First-principles data

r2SCAN+rVV10 predicts that RbLiMg₂Cl₆ [C2/c] has an electron mass 2° off the c-axis of 0.45 mₑ and a conduction-band effective mass normal to that direction of 0.52 mₑ. r2SCAN gives ZrNiAl5 [P4/mmm] a magnitude of CQ(Ni) of 6.04 MHz and a position of the highest-frequency peak in the nickel NQR spectrum of 3.02 MHz.